Computed values

Formula	Space group	System	Method	Result	experimental value
Cs3CdGaS4 (cesium cadmium gallium sulfide)	No. 19	temperature: 300	Boltzmann equation in r2SCAN	mean lattice thermal conductivity at 300 K by the Boltzmann equation in r2SCAN 0.33 W/(m K); lattice thermal conductivity in its worst direction at 300 K by the Boltzmann equation in r2SCAN 0.24 W/(m K); ratio of the best direction's lattice thermal conductivity to the worst's at 300 K by the Boltzmann equation in r2SCAN 2.00; mean width of the phonons, as a share of their frequency, in r2SCAN at 300 K 6.2 %; share of the lattice thermal conductivity that is tunnelling between modes in r2SCAN at 300 K 47 %	-
β-HgS	No. 216	-	DFT (r2SCAN)	bulk modulus 58 GPa	HgS (phase not stated): bulk modulus = 68.6 GPa
Y2Te3 (yttrium telluride)	No. 63	-	optB86b-vdW	energy of formation -1.4 eV/atom	-
KNaS	Pnma	-	DFT (r2SCAN)	lattice thermal conductivity along a at 300 K by the Boltzmann equation in r2SCAN 1.86 W/(m K); lattice thermal conductivity along b at 300 K by the Boltzmann equation in r2SCAN 2.35 W/(m K); lattice thermal conductivity along c at 300 K by the Boltzmann equation in r2SCAN 1.92 W/(m K); free path beyond which half of the heat is carried at 300 K by the Boltzmann equation in r2SCAN 11.9 nm; mean lattice thermal conductivity with one isotope of each element at 300 K by the Boltzmann equation in r2SCAN 2.05 W/(m K); share of the heat-carrying phonons' scattering that is by four-phonon collisions at 300 K by the Boltzmann equation in r2SCAN 11.0 %	-
B2 O6 Sc1 Ti1 (11-2) surface	No. 13	-	DFT (r2SCAN)	ionization energy 4.3 eV	-
ZnSnP2 (zinc tin phosphide)	No. 115	-	r2SCAN+rVV10	volume 22 Å³/atom	-
beta-ZrSi	No. 63	-	DFT (r2SCAN)	density 5.62 g/cm³; energy above competing phases -103 meV/atom; cohesive energy 6.16 eV/atom; states at Fermi level 0.24 per eV per atom	ZrSi (phase not stated): density = 5.56 g/cm³ (X-ray)
CoCrO3 (cobalt chromium oxide)	No. 148	-	DFT (r2SCAN)	energy of formation -1.9 eV/atom	-
Ga1 Ge1 O6 Sb1	No. 102	temperature: 300, bands: hse06, carriers: electrons, doping: 19	strained cells' levels (r2SCAN, without spin-orbit coupling)	electrons' deformation potential 11.6 eV	-
Be1 Ga4 Mn2 Mo3 O16 Zn1	No. 156	-	hybrid DFT (HSE06)	energy of formation -2.0 eV/atom	-
Bi1 Ca2 Ge2 La1 O9	No. 14	-	DFT (r2SCAN)	net moment 0.0 μB/atom	-
YCuZnAs2 (yttrium copper zinc arsenide)	No. 156	-	HSEsol	energy of formation -0.9 eV/atom	-
ZnNi(BO3)2	R-3	(2-1-16) surface, no spin	r2SCAN+U	surface energy 1.3 J/m2	-
LaAc3Si3 (lanthanum actinium silicide)	No. 161	-	HSEsol	density 6.93 g/cm³	-
V2O5 (vanadium oxide)	No. 129	-	r2SCAN+rVV10	shear modulus 34 GPa; Young's modulus 87 GPa	-
pyrochlore Y2Ge2O7	No. 227	-	DFT (r2SCAN)	shear modulus 124 GPa; Young's modulus 312 GPa	-